According to r2SCAN+rVV10 shifted to the HSE06 gap, PbYInBr$_6$ in P$\bar{3}$1c has a n(0) of 2.05, an ε$_{inf}$ of 4.18, a n(589 nm) of 2.14, a long-wavelength refractive-index anisotropy of 0.046, a birefringence at 589 nm of 0.051 and an Abbe number of 14.